LAK on r2SCAN geometries run on amorphous In-Zn oxide (In:Zn = 1:2), O atom (neighbours Zn at 1.98 Å (which has 4 O), In at 2.18 Å (5 O), In at 2.23 Å (6 O), Zn at 2.24 Å (3 O); 3.2 Å from the defect) at an O vacancy (charge 0; the missing O was bonded to 3 Zn; nearest metals Zn at 1.5 Å, Zn at 1.7 Å, Zn at 1.7 Å, Zn at 2.9 Å and Zn at 3.2 Å) (remark: such values missed their lab check; a learned potential made the glass) finished: ¹⁷O NMR quadrupolar coupling parameter C_Q = 2.05 MHz, η (EFG) = 0.42
LAK on r2SCAN geometries run on a-InGaO (In:Ga = 2:1), O atom (bonded to 3 In; 3.20 Å from the defect) at interstitial H (charge -1; as H on metal; nearest metals In at 1.8 Å, In at 2.0 Å, In at 3.0 Å, In at 3.4 Å and Ga at 3.5 Å) (remark: such values missed their lab check; a learned potential made the glass; usually not the lowest form at this charge; includes a lasting rearrangement of the glass) finished: ¹⁷O NMR quadrupolar coupling parameter C_Q = 4.68 MHz
HSE06 on r2SCAN geometries run on amorphous In-Ga-Zn oxide (In:Ga:Zn = 3:2:1), O atom (bonded to 1 In and 2 Ga; 3.22 Å from the defect) at an O vacancy holding one H (charge +1; as H on metal; the missing O was bonded to 4 In; nearest metals In at 2.0 Å, In at 2.2 Å, In at 2.2 Å, In at 2.3 Å and Ga at 3.3 Å) (remark: such values missed their lab check; a learned potential made the glass) finished: ¹⁷O NMR quadrupolar coupling parameter C_Q = 4.23 MHz
r2SCAN run on amorphous oxide with a metal composition of In:Ga:Zn = 2:1:2, O atom (bonded to 3 In and 1 Zn; 3.55 Å from the defect) at an O vacancy (charge 0; the missing O was bonded to 3 In and 1 Zn; nearest metals In at 1.7 Å, Zn at 1.8 Å, In at 2.1 Å, In at 2.6 Å and Zn at 3.5 Å) (remark: such values missed their lab check; a learned potential made the glass) finished: ¹⁷O NMR quadrupolar coupling parameter C_Q = -1.90 MHz, η (EFG) = 0.72
LAK on r2SCAN geometries run on a-InZnO (In:Zn = 2:1), O atom (bonded to 3 In; 3.68 Å from the defect) at interstitial H (charge +1; as a hydroxyl; nearest metals Zn at 2.3 Å, In at 2.6 Å, In at 2.7 Å, In at 2.8 Å and In at 3.0 Å) (remark: such values missed their lab check; a learned potential made the glass) finished: ¹⁷O NMR quadrupolar coupling parameter C_Q = 3.27 MHz
HSE06 on r2SCAN geometries run on amorphous In-Ga-Zn oxide (In:Ga:Zn = 2:3:1), O atom (bonded to 1 In, 1 Ga and 1 Zn; 3.97 Å from the defect) at an O vacancy (charge 0; the missing O was bonded to 1 In and 2 Ga; nearest metals In at 1.3 Å, Ga at 1.8 Å, Ga at 2.4 Å, In at 3.3 Å and Zn at 3.5 Å) (remark: such values missed their lab check; a learned potential made the glass) finished: ¹⁷O NMR quadrupolar coupling parameter C_Q = 5.30 MHz
r2SCAN run on amorphous In-Ga-Zn oxide (In:Ga:Zn = 1:3:6), O atom (neighbours Ga at 1.88 Å (which has 4 O), Zn at 1.97 Å (4 O), Zn at 2.04 Å (3 O), In at 2.13 Å (5 O); 2.62 Å from the defect) at an O vacancy holding one H (charge +1; as H on metal; the missing O was bonded to 1 Ga and 3 Zn; nearest metals Zn at 1.8 Å, Zn at 1.8 Å, Zn at 2.7 Å, Zn at 2.9 Å and Ga at 2.9 Å) (remark: such values missed their lab check; a learned potential made the glass; includes a lasting rearrangement of the glass) finished: ¹⁷O NMR quadrupolar coupling parameter C_Q = 2.02 MHz, η (EFG) = 0.48
r2SCAN run on amorphous oxide with a metal composition of In:Ga:Zn = 3:1:2, O atom (bonded to 2 In and 1 Ga; 3.15 Å from the defect) at two interstitial H from a split H2 (charge 0; as one H on metal and a hydroxyl; the metals nearest to either H are Zn at 1.6 Å, Zn at 1.9 Å, Ga at 2.3 Å, Zn at 2.5 Å and In at 2.7 Å) (remark: such values missed their lab check; a learned potential made the glass; includes a lasting rearrangement of the glass) finished: ¹⁷O NMR quadrupolar coupling parameter C_Q = 3.80 MHz, η (EFG) = 0.23